{"compound": "the reaction CH3CHC* → CH2CHC* + H* on Si-terminated tetragonal MoSi2(112)", "method": "RPBE//rev-vdW-DF2", "remark": "not checked against measurements; the surface itself rearranges", "reaction energy (each species adsorbed separately) [eV]": -0.50}
{"compound": "MeCHO adsorbed on amorphous SiO2 with 2.1 OSiMe3 and 2.1 OH per nm²", "system": "non-dissociative adsorption, θ = 0.69 nm⁻²", "method": "r2SCAN+rVV10", "remark": "not checked against measurements; distant slab atoms move, so it may depend on the cell's size; one small patch, and a learned potential made the glass; the surface is metastable, as it has a lower form; at best metastable, as a reacted form is lower in r2SCAN+rVV10", "adsorption energy (negative if bound) [eV]": -0.62}
{"compound": "α-silicon nitride", "system": "zinc interstitial (Zn_i)", "method": "DD-RSH-CAM", "remark": "a lower state may be missing; the guest may have taken a host atom's site; this method missed its lab check", "transition level above valence band (0/-3) [eV]": 6.05, "transition level below conduction band (0/-3) [eV]": 1.20}
{"compound": "unpassivated, adsorbate-free Si(001) surface, 2×1", "system": "reaction SnH4(g) → SnH3* + H* (dissociative adsorption) at neighbouring atoms of two dimers in one row (bare Ge and bare Ge), periodic surface cell, 2.36 nm²", "method": "r2SCAN+rVV10", "remark": "a state with two lone dangling bonds may have a lower, spin-polarized form", "zero-point correction to the reaction energy (from the separated reactants to the product) [eV]": 0.06}
{"compound": "SnO2 (P42/mnm) with P on 4.17% of the Sn sites (1.1×10²¹ cm⁻³)", "system": "periodic array of neutral dopants, at the undoped r2SCAN lattice, site symmetry mmm", "method": "DFT (r2SCAN)", "remark": "not checked against measurements", "mean nearest-neighbor distance of P [Å]": 1.784, "shortest nearest-neighbor distance of P [Å]": 1.771, "longest nearest-neighbor distance of P [Å]": 1.811, "displacement of P from the lattice site [Å]": 0.00, "mean nearest-neighbor distance of the replaced atom in the undoped host [Å]": 2.064}
{"compound": "thermal ALD of WSi2 on Si-terminated tetragonal WSi2(112) from WCl6, then SiH4", "system": "doses: 10 Pa for 2 s then 100 Pa for 10 s, with 5 s purges", "method": "a mean-field microkinetic model on rev-vdW-DF2 (worse than guessing on published processes)", "remark": "this model missed its lab check; some by-products' volatility is assumed; whether it grows is reversed if a metal atom can join or leave the film with one halogen; saturation is unsure, as dense layers rebuild the surface; rests on which adsorbates are assumed to crowd each other; the precursor may go on decomposing, so the real window may end far lower; the film may be impure; by-products leave only because the model's crowding weakens their binding; a dose's limit may be the assumed depth at some temperatures", "lowest temperature of the ALD window (scanned from 50 to 400 °C) [°C]": 350, "highest temperature of the ALD window (scanned from 50 to 400 °C) [°C]": 400}
{"compound": "dissociative electron capture by gaseous IrCl3Br to give IrCl2Br⁻ and atomic chlorine", "method": "B2GP-PLYP-D3(BJ)//ωB97X-D3(BJ)", "remark": "not checked against measurements; a ground state's spin is unsure", "thermochemical threshold energy at 0 K [eV]": -1.12}
{"compound": "the reaction Al(CH3CH(CH2)CH3)Br2* → Al(CH3CH(CH2)CH3)Br* + Br* on Al/Sc-terminated Al3Sc(111)", "method": "optB88-vdW//rev-vdW-DF2", "remark": "the same calculation in rev-vdW-DF2 missed its lab check", "activation barrier from the adsorbed reactant [eV]": 0.06, "energy of the transition state relative to the gas-phase reactant [eV]": -2.13}
{"compound": "Na_Ti substitutional defect in amorphous Ti42C17N41", "system": "mean value over the sites sampled", "method": "DFT (r2SCAN)", "remark": "a learned potential made the glass", "Bader charge of Na [e]": 0.81, "Bader volume of Na [Å³]": 6.7, "magnetic moment of Na [μB]": 0.0, "distance from Na to its nearest atom [Å]": 2.16}
{"compound": "amorphous Si36N22C28H54 (SiCN:H, [H] = 39 at.%)", "system": "reaction Si-N + NH3 → Si-NH2 + H-N of one molecule with one Si-N bond, lowest among the bonds of this kind examined", "method": "PBE0-D3(BJ) on r2SCAN+rVV10 geometries", "remark": "the same calculation in r2SCAN+rVV10 missed its lab check on reaction energies; the glass is a bond-switching model", "reaction energy (from the free gas and the empty glass, negative if favourable) [eV]": -1.15}
{"compound": "the aqueous conversion of [Sr(H3SiO4)(H2O)6]⁺ (distorted dodecahedral, singlet, ligand bound by 1 O and 1 OH, protonated at O ×2 and coordinated O) to [Sr(H3SiO4)(H2O)7]⁺ (dodecahedral, singlet, ligand bound by 1 O, protonated at O ×3)", "system": "balanced by liquid water; ligand, in any protonation state: silicate", "method": "LC-ωPBE-D3(BJ)/SMD//B3LYP-D4 with no outer waters", "remark": "not checked against measurements", "standard Gibbs energy change at 25 °C [kJ/mol]": 8.8}
{"compound": "paratellurite (tellurium dioxide)", "system": "niobium incorporated on the tellurium sublattice (Nb_Te)", "method": "hybrid DFT (HSE06)", "remark": "less sure for a partly filled d or f shell; the host's gap may be too narrow; this method missed its lab check", "transition level above valence band (+1/-1) [eV]": 2.60, "transition level below conduction band (+1/-1) [eV]": 1.61}
{"compound": "gas-phase reaction between IrCl3 and SiH3 yielding IrCl2 and SiH3Cl by abstraction", "method": "transition-state theory with Eckart tunneling on CCSD(T)//ωB97X-D3(BJ)", "remark": "not checked against measurements; in ωB97M-V at 300 °C it's limited by collisions, so only an upper bound; overstated, as the saddle lies below the reactants; strong spin-orbit coupling is left out; its basis overbinds saddles with such heavy atoms, so the barrier is probably too low", "log10 of the rate constant in cm³ molecule⁻¹ s⁻¹ (100 °C, high-pressure limit)": -9.4, "log10 of the rate constant in cm³ molecule⁻¹ s⁻¹ (200 °C, high-pressure limit)": -9.3, "log10 of the rate constant in cm³ molecule⁻¹ s⁻¹ (300 °C, high-pressure limit)": -9.3, "log10 of the rate constant in cm³ molecule⁻¹ s⁻¹ (400 °C, high-pressure limit)": -9.3}
{"compound": "dimer-reconstructed Ge(100)-(2×1) surface with each dimer atom capped by one Cl", "system": "etch step (*Ge)GeCl3 + H(g) → *Ge• + GeHCl3(g) (H• breaking the last Ge-Ge back bond; once the site has reacted with 2 Cl2), 1.28 nm^2 surface supercell", "method": "r2SCAN+rVV10", "remark": "this method missed its lab check on barriers; includes the strain of a crowded layer; semilocal DFT tends to lower or remove radicals' barriers", "activation barrier (from the adsorbed state) [eV]": 0.23, "transition-state energy (relative to the separated reactants) [eV]": 0.17, "reverse barrier (from the adsorbed products) [eV]": 3.28, "overall barrier (largest rise from any state to a later one, desorption included) [eV]": 0.32}
{"compound": "complexation of aqueous [RuF2(OH)2(H2O)2] by HF to form [RuF3(OH)(H2O)2] with loss of H2O", "method": "ωB97M-V/SMD//B3LYP-D4 with no outer waters", "remark": "not checked against measurements, and ωB97M-V/SMD's mean absolute error on binding constants is 8.1 log units", "log10 of the equilibrium constant at 25 °C": 3.3, "standard Gibbs energy of reaction at 25 °C [kJ/mol]": -19.0}
{"compound": "gas-phase dissociative electron attachment e⁻ + CoCl2(SMe2) → CoCl(SMe2)⁻ (as loosely held pieces) + Cl", "method": "ωB97M-V//ωB97X-D3(BJ)", "remark": "not checked against measurements; a ground state's spin is unsure", "thermochemical threshold energy at 0 K [eV]": 2.96}